| Formula | Symmetry | Case | Method | Result |
|---|---|---|---|---|
| calcium-ferrite-type CaGa2O4 | Pnma | - | the Bethe-Salpeter equation (on r2SCAN's bands) | Bethe-Salpeter binding energy Eb of the first singlet exciton 0.271 eV; singlet–triplet exchange splitting of the lowest exciton 36.7 meV; polarization-maximized oscillator strength of the lowest bright excitonic transition 1.5 per nm³; total oscillator strength f_tot of the first bright exciton 0.49 per nm³; energy of the first non-dark singlet exciton relative to the lowest singlet 0.000 meV; energy of the first bright exciton relative to the lowest singlet exciton 0.000 meV |
| orthorhombic UCoNi | Imma | - | r²SCAN | maximum magnetic moment on an individual atom 1.46 μB; saturation magnetisation μ_0M_s 0.00 T; abs(P(EF)) 0.00 %; energetic preference for ferromagnetism over the lowest-lying alternative ordering -4 meV per magnetic atom |
| trigonal ordered MoTe0.5Se1.5 | P3m1 | - | HSE06+D3 | ΔEf -0.64 eV per atom |
| Ti4V3 | P21/m | (211) surface | r²SCAN | workfunction 4.31 eV |